Computed values

r2SCAN meta-GGA gives barium platinum germanide (BaPtGe₃) (I4mm) (r2SCAN structure) an average Fermi velocity of 8.08 ×10⁵ m/s.

r2SCAN+SOC predicts that hafnium gallium antimonide (Hf₂GaSb₃) (P-4m2) (r2SCAN structure) has an average Fermi velocity of 6.57 ×10⁵ m/s.

GGA-PBEsol gives LiYCu2P2 (P-3m1) (r2SCAN structure) an average Fermi velocity of 6.52 ×10⁵ m/s.

LAK predicts that Rh5Ga2As (Pbam) (r2SCAN structure, axes c < a < b) has an average Fermi velocity of 2.50 ×10⁵ m/s.

LAK gives C14 Laves phase Na2Ba (P63/mmc) (r2SCAN structure) (remark: a lower, magnetic state may exist) an average Fermi velocity of 4.00 ×10⁵ m/s.

r2SCAN+SOC predicts that tetragonal BaNi₂P₄ (r2SCAN structure) has an average Fermi velocity of 5.15 ×10⁵ m/s.

r2SCAN meta-GGA predicts that intermetallic Zr₅AgIn₃ (P6₃/mcm) (r2SCAN structure) has an average Fermi velocity of 2.96 ×10⁵ m/s.

LAK gives BaMg2Ge2 (I4/mmm) (r2SCAN structure) an average Fermi velocity of 4.69 ×10⁵ m/s.